Computed values

## Ta3Hf3GeSi2 (P-62m)
GAM results
formation energy: -0.54 eV per atom

## TiZr2SSe5 (P3m1)
SCAN+rVV10 results
remark: doubtful: it includes the strain energy of another functional's geometry
formation energy: -1.48 eV per atom

## ScMnPb (P4/nmm)
SevenNet-l3i5 (machine-learned potential) results
formation energy: -0.16 eV per atom

## RhCoAl2 (Fm-3m)
DFT-LDA results
formation energy: -0.85 eV per atom

## KSbSeTe (R3m)
RPA@r2SCAN results
formation energy: -0.66 eV per atom

## Mn2NiGaN (P4/mmm)
DFT (PBEsol) results
formation energy: -0.38 eV per atom

## MgGeAl2In2O8 (Cm)
r2SCAN meta-GGA results
formation energy: -2.29 eV per atom

## USbS (P4/nmm)
MACE-MPA-0 (machine-learned potential) results
formation energy: -0.89 eV per atom

## CrTiBr5 (Immm)
DFT (PBEsol) results
formation energy: -0.89 eV per atom

## MnAl2Sn (P6_3/mmc)
DFT (PBEsol) results
formation energy: 0.01 eV per atom

## Ca4LiSn2 (R-3m)
PET-OMat-S (machine-learned potential) results
formation energy: -0.54 eV per atom

## CaCo2Ga2 (I4/mmm)
r2SCAN meta-GGA results
formation energy: -0.19 eV per atom

## HfZr7C4As (R3m)
MS-PBEl results
formation energy: -0.78 eV per atom

## CaRuO4 (I41/a)
HSE06 hybrid DFT results
remark: not the ground state; doubtful: it includes the strain energy of another functional's geometry
formation energy: -1.62 eV per atom

## Hf2ZnAl (Amm2)
DFT (PBEsol) results
formation energy: -0.30 eV per atom

## Ga2Al2NP3 (Cm)
TPSS results
remark: doubtful: it includes the strain energy of another functional's geometry
formation energy: -0.53 eV per atom

## IrPt12Ga3 (P4/mmm)
BEEF-vdW results
remark: doubtful: it includes the strain energy of another functional's geometry
formation energy: -0.24 eV per atom

## TiMo3W2PtCu (Pm)
DFT (PBEsol) results
formation energy: -0.04 eV per atom

## Na4Au2I5Cl (C2/m)
DFT (PBEsol) results
formation energy: -0.94 eV per atom

## Sc4AsTe3 (Cmmm)
DFT (PBEsol) results
formation energy: -1.26 eV per atom

## Sc5Al (P-62m)
PET-MAD-S 1.6 (machine-learned potential) results
formation energy: -0.11 eV per atom

## Zn2GeSiAs4 (P1)
PET-OMat-S (machine-learned potential) results
formation energy: -0.13 eV per atom

## Zr3TiHf2Ge4 (Amm2)
r2SCAN+rVV10 results
formation energy: -0.84 eV per atom

## MoVPt2Te8 (P2)
r2SCAN+rVV10 results
remark: doubtful
formation energy: -0.34 eV per atom